Simulation summary

MACE-MPA-0 (machine-learned potential) predicts that PtNiCuAl3 (P3m1) (remark: without LO-TO splitting) has a highest-frequency Γ mode without LO–TO splitting of 316 cm-1.
DFT (PBEsol) predicts that BeNaSb (#194) ((0001) biaxial strain, ε = -0.8%) has a strain along the (0001) plane normal of 0.402 %.
PET-OMat-S (machine-learned potential) predicts that ordered AlP<sub>0.25</sub>As<sub>0.75</sub> (#215) has a volume of 22.8 Å³ per atom.
GFN1-xTB (tight binding) gives AlB5P6 (Amm2) a volume of 17.6 Å³ per atom.
DFT (PBE) gives Nb5C2N3 (R-3m) (-0.5% biaxial strain in the (10-10) plane) a length of lattice vector c of 38.61 angstrom, a calculated density of 8.045 g/cm³, an average distance from each atom to its closest neighbor of 2.199 angstrom, a smallest first-neighbour distance of carbon of 2.181 angstrom, a maximum distance from C to its first-shell neighbors of 2.190 angstrom and a strain along the (10-10) plane normal of 0.395 %.
DFT (PBEsol) gives Ni<sub>3</sub>PtGe<sub>2</sub>Si<sub>2</sub> (#6) ((001) biaxial strain, ε = +1.5%) a density of electronic states g(E) within roughly 0.2 eV on either side of the Fermi level of 0.288 states/eV per atom, an elastic strain energy of 4.373 meV atom⁻¹ and a ⟨σ<sub>∥</sub>⟩ (tension positive) of 3.621 GPa.
DFT (PBEsol) predicts that Mn3Co3Sn2 (Amm2) has a magnetization M of 1.41 Bohr magnetons per atom.
PBE+U predicts that Nb<sub>6</sub>VTi<sub>2</sub>O<sub>21</sub> (#8) has a volume of 13.9 Å³ per atom.